First-principles data

r2SCAN+rVV10 run on a-ZnSnO3, reaction Zn-O + NH3 → Zn-NH2 + H-O of one molecule with one Zn-O bond, at one 1.96 Å bond picked for a low product, with the attacked Zn bonded to 4 O, and the leaving O to 3 Zn and 1 Sn at angles of 98°, 109° and 148° to the bond, with the molecule beside it, before it reacts (remark: a learned potential made the glass; other bonds change too) finished: internuclear distance r between the attacked zinc and the leaving oxygen = 1.85 Å, distance of the molecule's nitrogen atom from the attacked zinc atom = 3.30 Å, r(N_mol···H_transferred) = 1.03 Å, d(O_leaving–H_transferred) = 3.83 Å